Computed values

r2SCAN gives an O atom (bonded to 2 In, 1 Ga and 1 Zn; 3.61 Å from the defect) at an O vacancy (charge 0; the missing O was bonded to 2 In and 2 Zn; nearest metals In at 1.6 Å, In at 1.9 Å, Zn at 2.4 Å, Zn at 3.1 Å and Ga at 3.6 Å) in amorphous InGaZnO4 with a low mass density of 5.53 g cm⁻³ (remark: not checked against measurements; a learned potential made the glass; with the core hole its sign may differ) an initial-state O 1s binding-energy shift (relative to its element's mean in the defect-free film) of 0.83 eV and an initial-state O 1s binding-energy shift (relative to the same atom without the defect) of -0.03 eV.